Computed values

Formula	Symmetry	Case	Theory	Calculated smallest direct gap [eV]
InGa3AsSb3	No. 25	on the lattice of InAl3AsSb3	HSE06	0.434